First-principles data

Crystal & Space group & Functional & Result \\
\hline
WAl3 & I4/mmm & DFT-r2SCAN & crystallographic density D_x 7.37 g/cc; formation energy with respect to competing phases 77 meV atom⁻¹; energy of cohesion 4.81 eV/atom; DOS at the Fermi level 0.60 per eV per atom \\
Ir2CoGa & Fm-3m & DFT-r2SCAN & net magnetization 0.65 μ_B/atom \\
1T-hafnium(IV) selenide & P-3m1 & r²SCAN+D4 & smallest energy separation to the next band among states near the valence band maximum 0.00 eV; minimum eigenvalue of the hole effective-mass tensor 0.31 m_e; effective hole mass m_h* along the direction of largest mass 1.00 m_e; vertical energy spacing from the valence band edge to the next band below 0.00 eV; mean in-plane effective mass of electrons m_e* 0.39 m_e \\
ErScO3 & P6_3cm & DFT-r2SCAN & V/N 13.1 Å^3/atom \\